Calculated properties

We ran r2SCAN+rVV10 on AlInO3 (R3c) and found that its volume is 10.1 Å³ per atom.

We ran r2SCAN on TiGe3N5 (R-3m) and found that its energy of formation is -0.47 eV per atom.

We ran r2SCAN on Be4BO4N (Cmc2_1) and found that its shear modulus is 198 GPa and its Young's modulus is 472 GPa.

We ran r2SCAN on Sr2ZnI6 (P-31m) and found that its computed least direct gap is 2.89 eV.

When TiMnGe (P-62m) (j: 0.73, double counting: fixed, kelvin: 600) is calculated with PBEsol+DMFT at 600 K with J = 0.73 eV and a fixed double counting, the magnetic ions' share of the states at the poorer edge of the gap by DMFT, taken as 0 if there is no gap or a wide band sets it is 0.00 %.

When InCu5O4 (P-3m1) is calculated with r2SCAN, the volume is 12.5 Å³ per atom.

When HfMnNiZn2Ge4 (P3m1) is calculated with r2SCAN (remark: the magnetic order is undecided), the largest atomic moment is 3.91 μB and the size of the spin polarisation at Fermi level is 14 %.

When the WC-type vanadium nitride(11-21) surface is calculated with r2SCAN, the work function is 3.27 eV. In the lab, VN (Fm-3m) shows a work function of 3.56 eV.

We ran r2SCAN on the NiY2As2(10-12) surface (P6_3/mmc) (no spin) and found that its work function is 2.99 eV.

When Ag5Ti3Sr (Pmma) is calculated with r2SCAN, the net moment is 0.00 μB per atom.

When TaInF8 (C2) is calculated with r2SCAN+rVV10, the density is 5.20 g/cm³, the energy above competing phases is 48 meV/atom and the cohesive energy is 4.99 eV/atom.

We ran r2SCAN+rVV10 on Nb4MnTe4 (Ibam) and found that its largest atomic moment is 1.99 μB, its magnetisation is 0.00 T, its size of the spin polarisation at Fermi level is 0.00 % and its lead of parallel spins over the best other order is -18 meV per magnetic atom.

When K2Ba2SCl4 (C2/m) is calculated with r2SCAN, the volume is 36.8 Å³ per atom.

We ran r2SCAN on La4O5 (P-3m1) and found that its density is 6.33 g/cm³, its energy above competing phases is 8 meV/atom, its cohesive energy is 6.73 eV/atom and its states at Fermi level is 0.08 per eV per atom.

When RuGa2O6 (Pbcn) is calculated with r2SCAN, the volume is 10.2 Å³ per atom.

We ran r2SCAN on Ge2TcO6 (P1) and found that its density is 6.33 g/cm³, its energy above competing phases is 26 meV/atom and its cohesive energy is 5.19 eV/atom.

When rock-salt barium sulfide (Fm-3m) is calculated with SCAN, the density is 4.26 g/cm³. Measurements on BaS (Fm-3m) find a density of 4.376 g/cm³ (cubic, 298 K).

When RuWO4 (P21) is calculated with r2SCAN, the density is 8.91 g/cm³, the energy above competing phases is 62 meV/atom, the cohesive energy is 6.05 eV/atom and the states at Fermi level is 0.14 per eV per atom.

We ran r2SCAN on AuBO2 (P2_1) and found that its energy of formation is -1.57 eV per atom.

We ran the RPA on formation and cohesion (on r2SCAN's orbitals) on Ti3N (P6322) (remark: from hcp Ti) and found that its formation energy by the RPA is -0.97 eV per atom.

We ran r2SCAN+U+rVV10 on SnCoF4 (I4/mcm) and found that its net moment is 0.00 μB per atom.

When IrSnTeSe6 (C2/m) is calculated with r2SCAN+rVV10, the energy of formation is -0.28 eV per atom.

We ran r2SCAN+rVV10 on Pt2ScInTe5 (P-3m1) and found that its energy of formation is -0.70 eV per atom.

We ran r2SCAN+rVV10 on Ag3GaI4 (P63mc) and found that its computed least direct gap is 2.66 eV.

When V3Si2O8 (Pc) is calculated with r2SCAN+U, the shear modulus is 99 GPa and the Young's modulus is 252 GPa.

We ran r2SCAN on Zr3MgSrCN4 (R3m) and found that its volume is 13.0 Å³ per atom.

When Cr3CuTeS4 (Pna2_1) is calculated with r2SCAN, the energy of formation is -0.75 eV per atom.

We ran r2SCAN+DMFT at 600 K with a fixed double counting, paramagnetic on Fe2AcGe2 (I4/mmm) (double counting: fixed, bands: r2scan, kelvin: 600) and found that its paramagnet's gap by DMFT is 0.0 eV, its paramagnet's largest lasting local moment along one axis by DMFT is 0.96 μB and its largest instantaneous local moment along one axis by DMFT is 2.04 μB.

When the scandium(III) sulfide(0001) surface (R-3c) is calculated with r2SCAN, the surface energy is 0.25 J/m².

When Mg2SnPBr3 (P-3m1) is calculated with r2SCAN+rVV10, the volume is 24.8 Å³ per atom.

We ran r2SCAN+rVV10 on the C30H10O2N10S12(100) surface (P-1) and found that its surface energy is 0.16 J/m².

We ran r2SCAN on the Ir3B(01-15) surface (R-3c) (remark: perhaps lowered by a distortion) and found that its surface energy is 1.98 J/m².